First-principles data

According to r²SCAN, Ca5Au2 in C2/c has a min. internuclear distance of 2.971 Å. At the HSE06 level, zinc molybdate in P21/c shows a min. internuclear distance of 1.746 Å. At the GGA-PBEsol level, IrRh2Co4 in C2/m shows a min. internuclear distance of 2.487 Å. According to r²SCAN, IrCo2 in C2/m has a min. internuclear distance of 2.449 Å.